Computed values

## Hf6C (P-31m)
DFT (r2SCAN) results
ρ: 12.78 g/cm3
energy above the convex hull of competing phases: 52 meV/atom
atomization energy per atom: 6.88 eV/atom
total DOS at the Fermi energy: 0.53 per eV per atom

## Cu2BeSiTe4 (I-42m)
Boltzmann equation in r2SCAN results
fractional contribution of intermode tunnelling to κ_ph at T = 300 K from the phonon Boltzmann equation in r2SCAN: 0.63 %
ratio of maximum to minimum directional lattice thermal conductivity at 300 K from the Boltzmann transport equation with the r2SCAN functional: 1.28
lattice thermal conductivity along the least conductive direction at 300 K (BTE, r2SCAN): 11.26 W/(m·K)
r2SCAN Boltzmann-equation mean phonon linewidth relative to frequency at 300 K: 0.90 %
orientationally averaged κ_lat at 300 K from r2SCAN: 13.4 W/(m·K)

## Ca2LaRuO6 (Pc)
Boltzmann equation in the hybrid HSE06 results
remark: without scattering by spins
anisotropy factor κ_lat(max)/κ_lat(min) at T = 300 K from the BTE with the HSE06 hybrid functional: 1.07
lattice thermal conductivity along the least conductive direction at 300 K (BTE, HSE06): 2.00 W/(m·K)
average lattice thermal conductivity at 300 K (HSE06): 2.09 W/(m·K)

## (105)-oriented Tb3As2S surface (Immm)
r2SCAN+rVV10 results
surface energy: 1.13 J/m^2

## Re2C (R3m), (01-15) surface
DFT (r2SCAN) results
surface energy: 3.41 J/m^2

## NiSi (Pmmn)
DFT (r2SCAN) results
ρ: 6.37 g/cm3
energy above the convex hull of competing phases: 61 meV/atom
atomization energy per atom: 5.07 eV/atom
total DOS at the Fermi energy: 0.25 per eV per atom
expt.: NiSi (B31 (MnP type), Pnma): density 5.86 g/cm³

## KBaBi2O6 (I-42m)
DFT (r2SCAN) results
ρ: 7.36 g/cm3
energy above the convex hull of competing phases: -3 meV/atom
atomization energy per atom: 4.08 eV/atom
total DOS at the Fermi energy: 0.07 per eV per atom

## K2NiF4-type Sr2TiO4
an optimally tuned hybrid (PBE-based) results
tuned short-range exact-exchange admixture: 23.2 %
spread Ω of the Wannier function used in the optimal tuning: 1.35 Å²

## Ni3RhGa4 (P4/mmm)
DFT (PBEsol) results
shear modulus: 58 GPa
modulus of elasticity in tension: 156 GPa

## Ta2Se3 (P2_1/m)
DFT (r2SCAN) results
magnetic moment: 0.00 μB/atom

## In2TeS4 (I4/m)
DFT (r2SCAN) results
maximum directional lattice thermal conductivity at 300 K from the Boltzmann transport equation with r2SCAN: 4.68 W/(m·K)

## Bi12O16(AsO4) (I23)
DFT (r2SCAN) results
B_0: 56 GPa

## CaZnSi (P6_3/mmc)
DFT (PBEsol) results
electron-phonon resistivity at 300 K along the direction of highest conductivity: 56.40 μΩ cm
electrical resistivity anisotropy ratio (max/min): 2.05
Ziman resistivity ρ_e-ph at T = 77 K: 9.84 μΩ cm
temperature coefficient of the phonon-limited resistivity at 300 K: 0.371 % per K
electron mean free time in the Drude model at 300 K: 20.9 fs
plasma frequency (PBEsol): 1.86 eV

## (110)-oriented zinc-blende InP surface
r2SCAN+rVV10 results
ionization energy: 5.41 eV
expt.: ionisation energy 5.77 eV (single crystal, (110) face, 1x1 surface)

## V2O3F3 (P1)
r2SCAN+U results
formation energy per atom: -2.65 eV/atom

## TbCrTeO6 (P-31c)
r2SCAN+U results
ρ: 6.48 g/cm3
energy above the convex hull of competing phases: -12 meV/atom

## Cd2Sn2Sb3P (C2)
DFT (r2SCAN) results
shear modulus: 22 GPa
modulus of elasticity in tension: 58 GPa

## Sr2OI2 (Ibam)
r2SCAN+rVV10 results
m*_DOS,e: 0.52 m_e
density of states effective mass of holes m_dh: 3.23 m_e
closest approach in energy of the next band to the lowest conduction band in the vicinity of the CBM: 1.16 eV
smallest principal value of the conduction-band effective mass tensor: 0.41 m_e
m*_e along the heaviest axis: 0.84 m_e
splitting between the spin-up and spin-down conduction band minima: 0.00 eV

## K2MnO4 (Pnma)
r2SCAN+U results
remark: the magnetic order is undecided
maximum magnetic moment on an individual atom: 0.81 μB
saturation magnetic polarisation J_s: 0.10 T
min(E_non-FM) − E_FM: 0.0 meV per magnetic atom

## (321)-oriented CaW2Al4 surface (I4/mmm)
DFT (r2SCAN) results
WF: 3.81 eV

## InCrCl6 (C2)
DFT (r2SCAN) results
remark: without LO-TO splitting
top zone-centre optical mode: 343 cm-1

## MgPdTe (F-43m)
DFT (r2SCAN) results
ρ: 6.67 g/cm3
energy above the convex hull of competing phases: 38 meV/atom
atomization energy per atom: 3.44 eV/atom
total DOS at the Fermi energy: 0.03 per eV per atom

## FeCo5Al4 (R-3m)
DFT (r2SCAN) results
second-largest principal plasma energy ħω_p as a fraction of the largest: 1
solar absorptance of a flat surface: 43 %
visible light transmission (VLT) at 200 nm film thickness: 0.00 %
−Re(ε)/Im(ε) at a wavelength of 555 nm: 0.00
spectral reflectance at 555 nm: 55 %
reflectance difference between polarizations at 555 nm: 5 points

## K2HgSnTe4 (I-42m)
HSEsol results
ε_inf: 7.55
frequency of the softest optical mode at the Brillouin-zone center: 33 cm-1
wavenumber of the highest vibrational mode at the Brillouin zone center with TO–LO splitting: 205 cm-1

## (0001)-oriented PrRhBr surface (P-3m1)
DFT (r2SCAN) results
surface energy: 0.02 J/m^2

## HfTe5 (Cmcm), wavelength: 633, thickness: 10
DFT (r2SCAN) results
solar absorptance of a flat surface: 54 %
visible light transmission (VLT) at 10 nm film thickness: 52 %
photon-energy span of the hyperbolic band: 0.00 eV
reflectance difference between polarizations at 633 nm: 36 points
volume-normalized absorption cross-section of a small spherical particle in water, averaged over λ = 400–700 nm: 18.1 μm² per μm³
volume-normalized absorption cross-section of a small spherical particle in water, averaged over λ = 700–1350 nm: 3.6 μm² per μm³

## (20-1)-oriented Pd5Te2 surface (C2/m)
DFT (r2SCAN) results
surface energy: 0.57 J/m^2

## ScSb3Te6 (R-3m), temperature: 900, carriers: electrons, doping: 19
strained cells' stresses (r2SCAN+rVV10) results
input longitudinal modulus for the AMSET calculation: 55 GPa

## perovskite CaPbO3
hybrid DFT (HSE06) results
calculated minimum direct energy gap: 1.71 eV
calculated E_g^SOC: 1.70 eV

## InCrTeO6 (P-31c)
DFT (r2SCAN) results
frequency of the softest optical mode at the Brillouin-zone center: 111 cm-1

## TaFeGe (Pnma)
DFT (PBEsol) results
shear modulus: 101 GPa
modulus of elasticity in tension: 264 GPa

## Ti6IrAu (Pm-3)
DFT (r2SCAN) results
volume per atom: 16.1 Å³/atom